Simulation summary

Q: What does DFT-PBEsol give for F₃S₂SeY₃ [R32]?
A: The calculated band gap is 1.53 eV.